DFT results

WSSe/ZrS2 vdW heterojunction; r²SCAN+rVV10; binding energy per unit area 15.9 meV/Å^2; van der Waals gap 3.42 Å; interface dipole Δ -0.122 eV
I-42d AgAlS2(101) on P63/mmc WSe2(0001); r²SCAN+rVV10; work of separation 0.300 J m⁻²; shortest distance across the interface 2.90 Å; interface dipole Δ 0.428 eV
1L HfS2/TiN(100) interface; r²SCAN+rVV10 with HSE06 band edges (remark: this method failed a lab check: a barrier's change between two contacts, against spectra); n-type SBH 0.234 eV; p-type SBH 1.82 eV
Imma MgB7(001) on a Fm-3m ZrO2(111) substrate; r²SCAN+rVV10; work of separation 1.95 J m⁻²; shortest distance across the interface 1.43 Å; interface dipole Δ -0.102 eV
P6/mmm MgB2(0001) on Fm-3m Na2O(111); r²SCAN+rVV10 with HSE06 band edges (remark: this method failed a lab check: a barrier's change between two metals on one substrate); n-type SBH 2.76 eV; p-type SBH 0.833 eV
CaO(001) covered by Pt(111); r²SCAN+rVV10; interlayer distance at the interface 2.52 Å
Fm-3m Al(110)/Pbam PbZrO3(100), fit 4; r²SCAN+rVV10 with HSE06 band edges (remark: this method failed a lab check: a barrier's change between two metals on one substrate); n-type SBH 1.37 eV; p-type SBH 2.17 eV
WTeS/SnSe vdW heterojunction; r²SCAN+rVV10 with HSE06 band edges (remark: this method failed a lab check: barrier for holes); valence-band offset (SnSe minus WTeS) 1.20 eV
Ba0.5Ca0.5SnO3/SrHfO3 on KTaO3(001); a dielectric-dependent hybrid with spin–orbit coupling (remark: this method failed a lab check: barrier for electrons); conduction-band offset (SrHfO3 minus Ba0.5Ca0.5SnO3) 2.38 eV
Fm-3m Co(100) on P21/c ZnAs2(100); r²SCAN+rVV10 with HSE06 band edges (remark: this method failed a lab check: a barrier's change between two metals on one substrate); n-type SBH 0.874 eV; p-type SBH 0.00612 eV
Pm-3m CoAl(110) on P-6m2 TaN(10-10); r²SCAN+rVV10; work of separation 2.49 J m⁻²; shortest distance across the interface 1.92 Å; junction contact potential -0.497 eV
BaWO4(101) covered by Rh(111); r²SCAN+rVV10 with HSE06 band edges; n-type SBH 2.37 eV
Cmcm NaAlF4(010) on a F-43m AlP(100) substrate; r²SCAN+rVV10; work of separation 0.571 J m⁻²; shortest distance across the interface 1.96 Å; interface dipole Δ -2.79 eV
Fm-3m PaN(100) on I4/mcm Ni2B(211); r²SCAN+rVV10; work of separation 3.65 J m⁻²; shortest distance across the interface 2.04 Å; junction contact potential -2.72 eV
P63/mmc Ta2AlC(0001) on a P63/mmc Ru(10-10) substrate, fit 3; r²SCAN+rVV10; work of separation 6.28 J m⁻²; shortest distance across the interface 2.55 Å; junction contact potential 0.141 eV
SrSn0.75Ti0.25O3/Sr0.5Ca0.5Zr0.5Hf0.5O3 on SrSn0.75Ti0.25O3(001); a dielectric-dependent hybrid with spin–orbit coupling; valence-band offset (SrSn0.75Ti0.25O3 minus Sr0.5Ca0.5Zr0.5Hf0.5O3) 0.0509 eV; computed bandgap of SrSn0.75Ti0.25O3 5.16 eV; computed bandgap of Sr0.5Ca0.5Zr0.5Hf0.5O3 6.20 eV